Calculated properties

At the M05 level, Ca₂HgSSe₂ (#36) shows a calculated bandgap energy of 3.56 eV. According to r2SCAN, Mg₂HfZrN₄ (#10) has a hole conductivity effective mass (directional harmonic mean) of 0.485 m₀. At the r2SCAN level, Ag2HgSnS3Te (Cm) shows an E_form of -0.28 eV/atom. According to PBEsol, spinel MgV2O4 (Fd-3m) (+1% biaxial strain in the (001) plane) (remark: not the ground state) has a frequency of the lowest Γ-point optical mode (negative values denote imaginary frequencies) of -80.58 cm⁻¹. According to HSE06, K₂Na₂MgZn₃P₄ (#42) has an electron effective mass of 0.17 m₀. According to r2SCAN, SrCa₃Pb₂Sn₂O₁₂ (#1) has a mean interatomic distance between calcium and its 8 nearest neighbouring atoms of 2.566 Å. According to BLYP, ScTiCo₄Al₂ (#123) has a V/N of 13.2 Å³ per atom. At the AM05 level, AuGeAs₂ (#12) (pressurized to 20 GPa) (remark: doubtful) shows a Fermi-surface average of vF of 10.28 10⁵ m/s.